ordered Mg0.25Zn0.75Cl2 (C2, monoclinic); WC (remark: doubtful: it includes the strain energy of another functional's geometry); enthalpy of mixing ΔH_mix from the I-42d end members ZnCl2 and MgCl2 0.887 meV per atom